Computed values

crystal	symmetry	method	result
Pd2PtSn8	P-1, #2	r2SCAN meta-GGA	states at Fermi level with spin-orbit coupling 0.47 per eV per atom
Hf3Ru5B2	P4/mbm, #127	r2SCAN meta-GGA	states at Fermi level with spin-orbit coupling 0.59 per eV per atom; cohesive energy with spin-orbit coupling 6.83 eV/atom
CrRh3Ir6	P21/m, #11	r2SCAN meta-GGA	states at Fermi level with spin-orbit coupling 0.92 per eV per atom; cohesive energy with spin-orbit coupling 5.85 eV/atom
Ca2PdCu3Sn4	P-4m2, #115	r2SCAN meta-GGA	states at Fermi level with spin-orbit coupling 0.42 per eV per atom
HfRh5Zn4	P4/mmm, #123	r2SCAN meta-GGA	states at Fermi level with spin-orbit coupling 0.37 per eV per atom; cohesive energy with spin-orbit coupling 4.41 eV/atom
PdCu6Au	P-6m2, #187	r2SCAN meta-GGA	states at Fermi level with spin-orbit coupling 0.27 per eV per atom
Ni2PdPt	P4/mmm, #123	r2SCAN meta-GGA	states at Fermi level with spin-orbit coupling 1.22 per eV per atom
NiAuIn2	P-3m1, #164	r2SCAN meta-GGA	states at Fermi level with spin-orbit coupling 0.40 per eV per atom
ScHfCu	C2/m	r2SCAN meta-GGA	states at Fermi level with spin-orbit coupling 0.75 per eV per atom; cohesive energy with spin-orbit coupling 4.75 eV/atom
MgAuP	P3m1, #156	r2SCAN meta-GGA	states at Fermi level with spin-orbit coupling 0.19 per eV per atom
HfTi2Se6	P-31m, #162	r2SCAN+rVV10	states at Fermi level with spin-orbit coupling 0.10 per eV per atom
SrYAgSn	F-43m, #216	r2SCAN meta-GGA	states at Fermi level with spin-orbit coupling 0.37 per eV per atom
SrAu9Al2	I41/amd	r2SCAN meta-GGA	states at Fermi level with spin-orbit coupling 0.33 per eV per atom
V6Ru5Ir	P2/m, #10	r2SCAN meta-GGA	states at Fermi level with spin-orbit coupling 0.45 per eV per atom; cohesive energy with spin-orbit coupling 5.75 eV/atom
Mn2Ni3Ir3	Pmmm, #47	r2SCAN meta-GGA	states at Fermi level with spin-orbit coupling 0.86 per eV per atom; cohesive energy with spin-orbit coupling 5.10 eV/atom
Zr5SnSb3	P63/mcm	r2SCAN meta-GGA	states at Fermi level with spin-orbit coupling 0.65 per eV per atom
BaLaPt8B2	P6/mmm	r2SCAN meta-GGA	states at Fermi level with spin-orbit coupling 0.27 per eV per atom
La6RuIr2Au	R3, #146	r2SCAN meta-GGA	states at Fermi level with spin-orbit coupling 0.69 per eV per atom
Sc4Pt2CuZn	R-3m, #166	r2SCAN meta-GGA	states at Fermi level with spin-orbit coupling 0.55 per eV per atom; cohesive energy with spin-orbit coupling 4.82 eV/atom
Ba2Au4Ga3Al	P-4m2, #115	r2SCAN meta-GGA	states at Fermi level with spin-orbit coupling 0.49 per eV per atom
LaAc3N4	Cmmm, #65	r2SCAN meta-GGA	states at Fermi level with spin-orbit coupling 0.07 per eV per atom
NbPt3Zn2	P4/mmm, #123	r2SCAN meta-GGA	states at Fermi level with spin-orbit coupling 0.36 per eV per atom; cohesive energy with spin-orbit coupling 4.77 eV/atom
Hf4GeAs	P4/mcc	r2SCAN meta-GGA	states at Fermi level with spin-orbit coupling 0.35 per eV per atom
Ra2MgReO6	Fm-3m	r2SCAN meta-GGA	states at Fermi level with spin-orbit coupling 0.31 per eV per atom
Ni2PdPtTe6	R3, #146	r2SCAN meta-GGA	states at Fermi level with spin-orbit coupling 0.46 per eV per atom
Ba3MgTe2O9	P-3m1, #164	r2SCAN meta-GGA	states at Fermi level with spin-orbit coupling 0.009 per eV per atom
Ca3Pt2Ge4	C2/m, #12	r2SCAN meta-GGA	states at Fermi level with spin-orbit coupling 0.37 per eV per atom
Sr3SnGe3	Cmcm, #63	r2SCAN meta-GGA	states at Fermi level with spin-orbit coupling 0.35 per eV per atom
BiSc3N2	P63/mmc	r2SCAN meta-GGA	states at Fermi level with spin-orbit coupling 0.40 per eV per atom
La6Ge3I5	C2/m, #12	r2SCAN+rVV10	states at Fermi level with spin-orbit coupling 0.23 per eV per atom
Nb2WTe4Se2	R3m, #160	r2SCAN+rVV10	states at Fermi level with spin-orbit coupling 0.35 per eV per atom
CaIrAl2	Pnma	r2SCAN meta-GGA	states at Fermi level with spin-orbit coupling 0.20 per eV per atom; cohesive energy with spin-orbit coupling 4.70 eV/atom